Task: estimate the RPBE result for a Mn adatom on Ni(111).
Answer: d$_{min}$(adatom–Ni) at the saddle point of the lowest-energy hopping path 2.35 angstrom, h$_{TS}$ of the easiest hop (zero at the clean surface's outermost atom) 1.91 angstrom, q$_{Bader}$(TS), lowest-barrier hop 0.52 e and absolute Hirshfeld spin moment of the adatom at the saddle point of the easiest hop 4.40 Bohr magnetons

Q: What does GGA-PBEsol give for a single Cu adatom on a 1-ML pseudomorphic Ni overlayer on Ru(0001) (remark: the added element's arrangement is assumed)?
A: The nearest-neighbour distance to Ni at the preferred adsorption site is 2.34 angstrom, the height h at the preferred adsorption site, above the top atom of the clean surface is 1.70 angstrom, the Bader charge at the most stable site is 0.00 e, the absolute value of the Hirshfeld-projected spin moment on the adatom, most stable site is 0.00 Bohr magnetons and the E(hcp) − E(fcc) is 0.001 eV.